With r²SCAN, we obtain for ScPdPt₂ in P4/mmm a ρ (I ∥ a) at room temperature of 15 μΩ-cm and a c-axis resistivity at room temperature of 18 μΩ-cm.
With r²SCAN, we obtain for Ca₄Ta₂O₉ in P-3c1 (at 300 K) a median MFP of heat-carrying phonons of 44 nm, a median speed of heat-carrying phonons of 2.9 km s⁻¹ and a median relaxation time of heat-carrying phonons of 14 ps.
Calculations on SrCrP₂O₇ in P2₁/c with r²SCAN+U yield a high-frequency edge of the phonon DOS of 1201 cm-1, a highest Γ-point LO phonon wavenumber of 1201 cm-1, an arithmetic mean of the phonon frequencies of 478 cm-1, a θD (from mean phonon frequency) of 917 K, a maximum phonon gap of 169 cm-1 and a zero-point vibrational energy of 88.9 meV/atom.
With r²SCAN, we obtain for Sc6MoO12 in R-3 an electronic part of the relative permittivity (εel) of 5.13, an ε_ionic of 35.2, a refraction index of 2.26, a n_max − n_min of 0.051, a below-gap reflectance of 0.150 and an electronic polarizability of 29.7 Å³ per formula unit.
With r²SCAN, we obtain for Hf₂ZrPd₄Sb₄ in I-42m an rms vibrational amplitude of hafnium in the c direction at 298 K of 0.071 Å, a √⟨u_⊥c²⟩ of Hf at 298 K of 0.070 Å, an rms vibrational amplitude of zirconium in the c direction at 298 K of 0.069 Å, a √⟨u_⊥c²⟩ of Zr at 298 K of 0.071 Å, an rms vibrational amplitude of palladium in the c direction at 298 K of 0.077 Å and a √⟨u_⊥c²⟩ of Pd at 298 K of 0.077 Å.
With r²SCAN with spin–orbit coupling, we obtain for SnNb₃S₆ in P6₃/mcm (remark: The undoped crystal's own electrons and holes change the coefficient by 10 μV/K or more up to 10²¹ per cm³ at 300 K, up to 10²¹ at 600 K and up to 10²¹ at 900 K, and the second set's often at heavier doping and lower temperature too. Those values hang on the overlap, and on giving electrons and holes the same relaxation time. r2SCAN can close a real gap. HSE06 gives these bands no gap) a Seebeck coefficient at zero doping and 300 K with 1/τ(E) ∝ DOS(E) of 0 uV/K, a Seebeck coefficient at zero doping and 600 K with 1/τ(E) ∝ DOS(E) of -2 uV/K and a Seebeck coefficient at zero doping and 900 K with 1/τ(E) ∝ DOS(E) of -8 uV/K.
With HSE, we obtain for MgNiGa₄O₈ in R3m an electronic part of the relative permittivity (εel) of 3.62, a refraction index of 1.90, a n_max − n_min of 0.001, a below-gap reflectance of 0.097 and an electronic polarizability of 16.0 Å³ per formula unit.
Calculations on conduction-band electrons in LiH₂AsO₄ in Pna2₁ with r²SCAN with spin–orbit coupling yield a thermoelectric power at 900 K and a carrier density of 1e+18 cm⁻³ of -569 uV/K, a thermoelectric power at 900 K and a carrier density of 1e+19 cm⁻³ of -372 uV/K and a thermoelectric power at 900 K and a carrier density of 1e+20 cm⁻³ of -185 uV/K.
Calculations on CdSnSbAs in I212121 (at 600 K) with r²SCAN+rVV10 yield a phonon frequency below which 50% of the heat is carried for a grain size of 100 nm of 34 cm-1 and a phonon frequency below which 90% of the heat is carried for a grain size of 100 nm of 98 cm-1.
Calculations on electrons in α-V2O5 in Pmmn with r²SCAN with spin–orbit coupling yield a thermoelectric power at 900 K and a carrier density of 1e+18 cm⁻³ of -779 uV/K, a thermoelectric power at 900 K and a carrier density of 1e+19 cm⁻³ of -581 uV/K, a thermoelectric power at 900 K and a carrier density of 1e+20 cm⁻³ of -383 uV/K and a thermoelectric power at 900 K and a carrier density of 1e+21 cm⁻³ of -192 uV/K.
Calculations on Ca2GaNbO6 in P21/c with r²SCAN (remark: without LO-TO splitting) yield a top zone-centre optical mode of 807 cm-1.
Calculations on conduction-band electrons in Ca₂Pd₃O₈ in R-3m with HSE06 with spin–orbit coupling yield a thermoelectric power at 600 K and a carrier density of 1e+18 cm⁻³ of -756 uV/K, a thermoelectric power at 600 K and a carrier density of 1e+19 cm⁻³ of -558 uV/K, a thermoelectric power at 600 K and a carrier density of 1e+20 cm⁻³ of -360 uV/K and a thermoelectric power at 600 K and a carrier density of 1e+21 cm⁻³ of -162 uV/K.